DFT results

When Cd3Zn4Te7 [R3m] is calculated with DFT (PBEsol), the Hill shear modulus is 18.49 GPa, the VRH-averaged elastic modulus E is 48.85 GPa, the elastic stiffness coefficient c$_{11}$ is 72.74 GPa and the elastic stiffness coefficient c$_{12}$ is 31.72 GPa.

When Pd3Au3InSb [Pm] is calculated with MACE-MPA-0 (machine-learned potential), the Hill shear modulus is 18.22 GPa, the VRH-averaged elastic modulus E is 51.83 GPa, the highest zone-center phonon frequency of the computed cell is 141.9 cm-1, the formation energy referenced to the P$\bar{6}$m2 phases of Pd$_6$InSb and Au$_6$InSb is -33.57 meV/atom, the Poisson's ratio ν$_H$ in the Hill approximation is 0.422 and the longitudinal sound velocity v$_l$ (polycrystalline) is 3.201 km/s.

We ran PET-MAD-S 1.6 (machine-learned potential) on trigonal BaSi$_2$ and found that its Hill shear modulus is 35.18 GPa, its VRH-averaged elastic modulus E is 85.29 GPa, its elastic stiffness coefficient c$_{11}$ is 101.0 GPa, its elastic stiffness coefficient c$_{12}$ is 35.18 GPa, its elastic stiffness coefficient c$_{13}$ is 26.25 GPa and its elastic stiffness coefficient c$_{33}$ is 74.42 GPa.

We ran SevenNet-0 (machine-learned potential) on CaHfNi$_2$ [No. 123] and found that its Hill shear modulus is 25.12 GPa, its VRH-averaged elastic modulus E is 67.35 GPa, its elastic stiffness coefficient c$_{11}$ is 121.4 GPa, its elastic stiffness coefficient c$_{12}$ is 60.18 GPa, its elastic stiffness coefficient c$_{13}$ is 47.00 GPa and its elastic stiffness coefficient c$_{33}$ is 92.54 GPa.

We ran SevenNet-l3i5 (machine-learned potential) on Y$_6$Lu$_2$O [No. 225] and found that its Hill shear modulus is 10.08 GPa, its VRH-averaged elastic modulus E is 28.27 GPa, its elastic stiffness coefficient c$_{11}$ is 59.44 GPa, its elastic stiffness coefficient c$_{12}$ is 42.48 GPa, its elastic stiffness coefficient c$_{44}$ is 11.31 GPa and its highest zone-center phonon frequency of the computed cell is 375.7 cm-1.

We ran SevenNet-l3i5 (machine-learned potential) on Ru$_2$CoAl$_3$ [No. 123] and found that its Hill shear modulus is 80.05 GPa, its VRH-averaged elastic modulus E is 212.7 GPa, its elastic stiffness coefficient c$_{11}$ is 324.7 GPa, its elastic stiffness coefficient c$_{12}$ is 143.6 GPa, its elastic stiffness coefficient c$_{13}$ is 149.2 GPa and its elastic stiffness coefficient c$_{33}$ is 327.7 GPa.

When ζ-Ti$_4$N$_3$ is calculated with MEAM (force field) (remark: doubtful: the cell is unstable against strain in DFT), the Hill shear modulus is 97.91 GPa, the VRH-averaged elastic modulus E is 255.1 GPa, the elastic stiffness coefficient c$_{11}$ is 403.9 GPa, the elastic stiffness coefficient c$_{12}$ is 139.1 GPa, the elastic stiffness coefficient c$_{13}$ is 142.2 GPa and the elastic stiffness coefficient c$_{33}$ is 301.0 GPa.

We ran MEAM (force field) on Mn3Fe6Co4Ni2 [P-1] and found that its Hill shear modulus is 56.83 GPa, its VRH-averaged elastic modulus E is 154.0 GPa, its highest zone-center phonon frequency of the computed cell is 284.2 cm-1, its formation energy referenced to the R$\bar{3}$m phases of MnFe$_2$Co$_2$ and MnFe$_2$Ni$_2$ is -5.618 meV/atom, its Poisson's ratio ν$_H$ in the Hill approximation is 0.355 and its longitudinal sound velocity v$_l$ (polycrystalline) is 5.582 km/s.

We ran DFT (PBEsol) on YAgTe$_2$ [No. 113] and found that its Hill shear modulus is 23.37 GPa, its VRH-averaged elastic modulus E is 59.94 GPa, its elastic stiffness coefficient c$_{11}$ is 67.90 GPa, its elastic stiffness coefficient c$_{12}$ is 30.71 GPa, its elastic stiffness coefficient c$_{13}$ is 38.66 GPa and its elastic stiffness coefficient c$_{33}$ is 61.78 GPa.

We ran EAM (force field) on Ag$_3$Cu [No. 129] and found that its Hill shear modulus is 33.18 GPa, its VRH-averaged elastic modulus E is 90.77 GPa, its elastic stiffness coefficient c$_{11}$ is 167.0 GPa, its elastic stiffness coefficient c$_{12}$ is 71.90 GPa, its elastic stiffness coefficient c$_{13}$ is 105.3 GPa and its elastic stiffness coefficient c$_{33}$ is 131.3 GPa.

When HgZn$_2$S$_3$ [No. 156] is calculated with PET-OMat-S+D3(BJ) (machine-learned potential), the Hill shear modulus is 25.90 GPa, the VRH-averaged elastic modulus E is 68.93 GPa, the elastic stiffness coefficient c$_{11}$ is 104.0 GPa, the elastic stiffness coefficient c$_{12}$ is 46.57 GPa, the elastic stiffness coefficient c$_{13}$ is 46.28 GPa and the elastic stiffness coefficient c$_{33}$ is 126.8 GPa.

We ran PET-OMAD-S (machine-learned potential) on Pt$_2$Ga$_2$Al [No. 164] and found that its Hill shear modulus is 51.01 GPa, its VRH-averaged elastic modulus E is 136.7 GPa, its elastic stiffness coefficient c$_{11}$ is 203.8 GPa, its elastic stiffness coefficient c$_{12}$ is 99.96 GPa, its elastic stiffness coefficient c$_{13}$ is 106.5 GPa and its elastic stiffness coefficient c$_{33}$ is 256.8 GPa.

When Co$_4$Cu$_5$AgAl$_4$ [No. 2] is calculated with MACE-MPA-0 (machine-learned potential), the Hill shear modulus is 40.64 GPa, the VRH-averaged elastic modulus E is 111.0 GPa, the highest zone-center phonon frequency of the computed cell is 336.8 cm-1, the Poisson's ratio ν$_H$ in the Hill approximation is 0.365, the longitudinal sound velocity v$_l$ (polycrystalline) is 5.113 km/s and the transverse wave speed c$_T$ in a polycrystalline solid is 2.356 km/s.

When Sr$_3$Ca$_3$As$_4$P$_2$ [No. 189] is calculated with MACE-MPA-0 (machine-learned potential), the Hill shear modulus is 27.56 GPa, the VRH-averaged elastic modulus E is 69.10 GPa, the elastic stiffness coefficient c$_{11}$ is 82.26 GPa, the elastic stiffness coefficient c$_{12}$ is 34.39 GPa, the elastic stiffness coefficient c$_{13}$ is 23.39 GPa and the elastic stiffness coefficient c$_{33}$ is 94.17 GPa.

We ran rev-vdW-DF2 on MnPtSe4 [P2/m] and found that its Hill shear modulus is 22.68 GPa, its VRH-averaged elastic modulus E is 58.05 GPa, its highest spin magnetic moment among all atomic sites is 2.832 Bohr magnetons and its Poisson's ratio ν$_H$ in the Hill approximation is 0.280.

When CsKPtTe$_2$ [No. 44] is calculated with PET-OMat-S (machine-learned potential), the Hill shear modulus is 6.91 GPa, the VRH-averaged elastic modulus E is 18.65 GPa, the Poisson's ratio ν$_H$ in the Hill approximation is 0.350, the longitudinal sound velocity v$_l$ (polycrystalline) is 2.317 km/s, the transverse wave speed c$_T$ in a polycrystalline solid is 1.114 km/s and the elastic Debye temperature θ$_D$ is 111.8 K.

When Ag3MnF7 [Cm] is calculated with DFT (PBEsol), the Hill shear modulus is 10.17 GPa, the VRH-averaged elastic modulus E is 28.25 GPa, the highest spin magnetic moment among all atomic sites is 2.481 Bohr magnetons, the Poisson's ratio ν$_H$ in the Hill approximation is 0.389, the longitudinal sound velocity v$_l$ (polycrystalline) is 3.163 km/s and the transverse wave speed c$_T$ in a polycrystalline solid is 1.347 km/s.

When Si$_4$GeSn$_3$ [No. 156] is calculated with PET-OMAD-S (machine-learned potential), the Hill shear modulus is 31.53 GPa, the VRH-averaged elastic modulus E is 80.71 GPa, the elastic stiffness coefficient c$_{11}$ is 104.7 GPa, the elastic stiffness coefficient c$_{12}$ is 42.72 GPa, the elastic stiffness coefficient c$_{13}$ is 33.72 GPa and the elastic stiffness coefficient c$_{33}$ is 120.8 GPa.

When Ag$_3$Ga$_2$AlSe$_6$ [No. 82] is calculated with PET-OMat-S (machine-learned potential), the Hill shear modulus is 17.20 GPa, the VRH-averaged elastic modulus E is 46.35 GPa, the elastic stiffness coefficient c$_{11}$ is 67.96 GPa, the elastic stiffness coefficient c$_{12}$ is 44.48 GPa, the elastic stiffness coefficient c$_{13}$ is 43.14 GPa and the elastic stiffness coefficient c$_{33}$ is 60.12 GPa.

When Pt$_2$Ni$_5$ [No. 12] is calculated with MEAM (force field), the Hill shear modulus is 79.61 GPa, the VRH-averaged elastic modulus E is 211.8 GPa, the Poisson's ratio ν$_H$ in the Hill approximation is 0.330, the longitudinal sound velocity v$_l$ (polycrystalline) is 4.852 km/s, the transverse wave speed c$_T$ in a polycrystalline solid is 2.442 km/s and the elastic Debye temperature θ$_D$ is 354.6 K.

We ran hybrid DFT (HSE06) on Zr2SiGeO8 [I-4m2] and found that its Hill shear modulus is 98.59 GPa, its VRH-averaged elastic modulus E is 257.5 GPa, its elastic stiffness coefficient c$_{11}$ is 394.1 GPa, its elastic stiffness coefficient c$_{12}$ is 76.52 GPa, its elastic stiffness coefficient c$_{13}$ is 152.1 GPa and its elastic stiffness coefficient c$_{33}$ is 468.3 GPa.

We ran MACE-MPA-0 (machine-learned potential) on Sc$_4$ZnN$_3$ [No. 194] and found that its Hill shear modulus is 85.44 GPa, its VRH-averaged elastic modulus E is 204.1 GPa, its elastic stiffness coefficient c$_{11}$ is 275.0 GPa, its elastic stiffness coefficient c$_{12}$ is 63.44 GPa, its elastic stiffness coefficient c$_{13}$ is 41.41 GPa and its elastic stiffness coefficient c$_{33}$ is 182.4 GPa.

We ran SevenNet-l3i5 (machine-learned potential) on CdZn5Se4TeS [P3] and found that its Hill shear modulus is 19.33 GPa, its VRH-averaged elastic modulus E is 51.83 GPa, its highest zone-center phonon frequency of the computed cell is 262.6 cm-1, its formation energy referenced to the P31m phases of CdZn$_5$Se$_4$Te$_2$ and CdZn$_5$Se$_4$S$_2$ is 0.593 meV/atom, its Poisson's ratio ν$_H$ in the Hill approximation is 0.340 and its longitudinal sound velocity v$_l$ (polycrystalline) is 3.969 km/s.

When Li$_2$AgPSe$_4$ [No. 121] is calculated with PET-OMAD-S (machine-learned potential), the Hill shear modulus is 10.89 GPa, the VRH-averaged elastic modulus E is 29.62 GPa, the elastic stiffness coefficient c$_{11}$ is 51.18 GPa, the elastic stiffness coefficient c$_{12}$ is 35.08 GPa, the elastic stiffness coefficient c$_{13}$ is 27.96 GPa and the elastic stiffness coefficient c$_{33}$ is 39.65 GPa.

We ran hybrid DFT (HSE06) on Ag$_2$In$_2$STe$_2$Se [No. 5] and found that its Hill shear modulus is 14.88 GPa, its VRH-averaged elastic modulus E is 40.02 GPa, its formation energy referenced to the C2 phases of Ag$_2$In$_2$STe$_3$ and Ag$_2$In$_2$SSe$_3$ is 9.809 meV/atom, its Poisson's ratio ν$_H$ in the Hill approximation is 0.345, its longitudinal sound velocity v$_l$ (polycrystalline) is 3.352 km/s and its transverse wave speed c$_T$ in a polycrystalline solid is 1.632 km/s.

When Mg$_5$AgSn$_4$ [No. 123] is calculated with PET-OMAD-S (machine-learned potential), the Hill shear modulus is 11.78 GPa, the VRH-averaged elastic modulus E is 32.74 GPa, the elastic stiffness coefficient c$_{11}$ is 74.85 GPa, the elastic stiffness coefficient c$_{12}$ is 31.64 GPa, the elastic stiffness coefficient c$_{13}$ is 43.19 GPa and the elastic stiffness coefficient c$_{33}$ is 62.13 GPa.

When La$_3$Pd$_2$Sn$_4$ [No. 12] is calculated with PET-OMat-S (machine-learned potential), the Hill shear modulus is 21.42 GPa, the VRH-averaged elastic modulus E is 57.90 GPa, the Poisson's ratio ν$_H$ in the Hill approximation is 0.351, the longitudinal sound velocity v$_l$ (polycrystalline) is 3.505 km/s, the transverse wave speed c$_T$ in a polycrystalline solid is 1.677 km/s and the elastic Debye temperature θ$_D$ is 187.7 K.

We ran PET-OMat-S (machine-learned potential) on Ag$_4$Au$_2$Cu [No. 71] and found that its Hill shear modulus is 19.91 GPa, its VRH-averaged elastic modulus E is 56.17 GPa, its highest zone-center phonon frequency of the computed cell is 167.4 cm-1, its Poisson's ratio ν$_H$ in the Hill approximation is 0.411, its longitudinal sound velocity v$_l$ (polycrystalline) is 3.259 km/s and its transverse wave speed c$_T$ in a polycrystalline solid is 1.268 km/s.

We ran PET-MAD-S 1.6 (machine-learned potential) on MgSc$_2$B$_6$ [No. 191] and found that its Hill shear modulus is 145.5 GPa, its VRH-averaged elastic modulus E is 330.4 GPa, its elastic stiffness coefficient c$_{11}$ is 389.0 GPa, its elastic stiffness coefficient c$_{12}$ is 61.67 GPa, its elastic stiffness coefficient c$_{13}$ is 35.43 GPa and its elastic stiffness coefficient c$_{33}$ is 323.8 GPa.

When K$_4$Li$_2$AlGaP$_4$ [No. 23] is calculated with DFT (PBEsol), the Hill shear modulus is 20.32 GPa, the VRH-averaged elastic modulus E is 49.72 GPa, the highest zone-center phonon frequency of the computed cell is 395.1 cm-1, the formation energy referenced to the Ibam phases of K$_2$LiAlP$_2$ and K$_2$LiGaP$_2$ is 0.788 meV/atom, the Poisson's ratio ν$_H$ in the Hill approximation is 0.224 and the longitudinal sound velocity v$_l$ (polycrystalline) is 4.883 km/s.

We ran MACE-MPA-0 (machine-learned potential) on MgNb$_3$O$_8$ [No. 8] and found that its Hill shear modulus is 45.44 GPa, its VRH-averaged elastic modulus E is 123.0 GPa and its Poisson's ratio ν$_H$ in the Hill approximation is 0.353.

When Zr$_2$Ta$_2$WC$_5$ [No. 12] is calculated with PET-MAD-S 1.6 (machine-learned potential), the Hill shear modulus is 157.3 GPa, the VRH-averaged elastic modulus E is 390.6 GPa, the Poisson's ratio ν$_H$ in the Hill approximation is 0.241, the longitudinal sound velocity v$_l$ (polycrystalline) is 6.403 km/s, the transverse wave speed c$_T$ in a polycrystalline solid is 3.739 km/s and the elastic Debye temperature θ$_D$ is 544.9 K.